Compound  Symmetry  System  Functional  Remark  Result
Al₄ZnNi(110) surface  I4₁/amd  10.2 Å film  hybrid DFT (HSE06)  -  work function 4.47 eV
rhombohedral Ni₃C  -  carbon-site oxygen (OC), 1 in 8  hybrid DFT (HSE06)  doubtful: it includes the strain energy of another functional's geometry  substitution energy -0.58 eV